| Compound | Symmetry | Theory | Formation energy [eV per atom] |
|---|---|---|---|
| Cd1 Mo1 N2 | P6₃/mmc | DFT (PBEsol) | -0.2 |
| Al1 In1 Te3 | Cc | r2SCAN meta-GGA | -0.5 |
| Cr1 Rh4 | I4/m | AM05 | 0.0 |
| MoNAs | C2/m | HSE06 hybrid DFT | 0.1 |